Computed values

[r²SCAN+U] orthorhombic CoTi2O5 (space group Cmcm), species: H2O: energy released on H2O uptake = 0.64 eV per molecule, gravimetric H2O uptake in the first step = 0.00 %
[the study of a defect in HSE06 (with r²SCAN+rVV10's lattice and size correction)] Pb2Ti3O8 (space group C2/m), interstitial Na: donor level below the CBM (HSE06) = 0.40 eV, deepest defect transition level measured from the nearer of the VBM and CBM (HSE06) = 0.40 eV